Calculated properties

PBEsol gives the neutral Te vacancy (site 2 of 4) in Ba2GeTe5 (Cm) (32-atom simulation cell) a mean outward NN displacement Δr around the defect of -1.251 Å and a maximum host-atom displacement of 2.267 Å. HSE06 gives Lu4Hf3O12(001) surface (P-1) (12.4 Å thin film) an EA of 1.98 eV. r2SCAN gives InGa3PAs3(11-20) surface (R3m) (10.1 Å thin film) an EA of 4.09 eV. PBEsol+U predicts that Bi substituting for Ge in Li2VGeO5 (P4/nmm) (1 in 4) has a net spin magnetic moment per cell of 3.001 μB and a maximum site-projected spin moment of 0.805 μB. BEEF-vdW predicts that a neutral O interstitial in PtCu8 (I4/mmm) (27-atom cell, from the pure elements) (remark: doubtful: it includes the strain energy of another functional's geometry) has an E_form of 0.92 eV. PBEsol gives Fe5Ag2Pt2Ni (Pmm2) a ρ_calc of 11.84 g/cm^3, an avg. NN distance rNN of 2.532 Å, a length of lattice vector a of 2.659 Å, a b-axis lattice constant of 3.750 Å, a unit cell dimension c of 13.28 Å and an average distance between Pt and its 12 nearest neighbours of 2.644 Å. LDA gives MgCd2Se3(10-10) surface (P-3m1) (6.8 Å thin film) an IP of 4.93 eV. r2SCAN+D3(BJ)-ATM predicts that Bi substituting for W in WMo3Se7Te (P3m1) (1 in 4) has a ΔE_sub of 5.13 eV. PET-MAD-S 1.6 (machine-learned potential) gives TaNbAsP (Cm) a polycrystalline shear wave velocity of 3.241 km s⁻¹ and a Debye temperature (elastic) of 419.4 K. r2SCAN gives ScTiSi (P4/nmm) an E_f of -0.74 eV atom⁻¹. PBEsol gives the neutral Pt vacancy (site 3 of 5) in Ti3MnPt12 (P4/mmm) (32-site supercell, all Δμ = 0 relative to the elemental phases) an E_form of 2.30 eV. MACE-MPA-0 (machine-learned potential) predicts that Co7Ni2Cu (P3m1) has a bulk modulus K of 192 GPa. PBEsol gives Cs2CuBrCl6 (I4/mmm) an E_f of -1.11 eV atom⁻¹. HSE06 gives Ir5CoAl4(110) surface (P4/mmm) (4.2 Å thin film) (remark: doubtful) a work function of 4.94 eV. r2SCAN+rVV10 gives Ni2HfGe2(100) surface (I4/mmm) (5.7 Å thin film) a surface energy of 2.20 J m-2. optB88-vdW predicts that Pd8GaGe2 (Immm) has a DOS within ~0.4 eV of EF of 0.356 states/eV per atom.